1. diamond cubic Si [Fd-3m], B on Si's site next to interstitial Ni, charge -1, atom: Ni with 1 B at 2.02 Å and 6 Si at 2.37 to 2.48 Å, part of the defect: HSE06 ΔSCF on r2SCAN geometries (remark: such values missed their lab check, which had only other elements; one k-point can split like atoms by about 0.3 eV) core-level Ni 2p binding-energy shift (relative to interstitial Ni at charge 0) -0.63 eV